{"formula": "gaseous Ru(CO)(tBu-dad)⁻", "case": "doublet, anion of: carbonyl(1,4-di-tert-butyl-1,4-diazabutadiene)ruthenium", "xc": "ωB97X-D3(BJ)", "charge on the Ru atom from Hirshfeld population analysis (HPA) [e]": 0.22, "charge on the carbonyl ligand from Hirshfeld population analysis [e]": -0.39, "Hirshfeld charge on the 1,4-di-tert-butyl-1,4-diazabutadiene ligand [e]": -0.83, "Hirshfeld spin on Ru": 0.86, "spin population (Hirshfeld) of coordinated CO": -0.04, "Hirshfeld spin population on the 1,4-di-tert-butyl-1,4-diazabutadiene ligand": 0.18}